DFT results

r²SCAN with semicore states run on amorphous oxide of In and Ga in the atomic ratio 3:1, In atom (bonded to 6 O at 2.12 to 2.19 Å), defect-free, melt-quenched sample 6 (remark: such values missed their lab check, which had only other elements; a learned potential made the glass) finished: ¹¹⁵In nuclear quadrupole coupling constant (C_Q) = 105 MHz
LAK on r²SCAN geometries run on amorphous oxide of In and Zn in the atomic ratio 2:1, In atom (bonded to 6 O at 2.07 to 2.45 Å), defect-free, melt-quenched sample 3 (remark: such values missed their lab check, which had only other elements; a learned potential made the glass; the sign means little, as η is near 1) finished: ¹¹⁵In nuclear quadrupole coupling constant (C_Q) = -203 MHz